Computed values

PBEsol gives a neutral vacant strontium site (Va_{Sr}) (site 2 of 3) in Sr3CaFe4O12 (P4/mmm, no. 123) (supercell size: 40 atoms) (remark: doubtful) a M_tot per cell of 26.56 μB.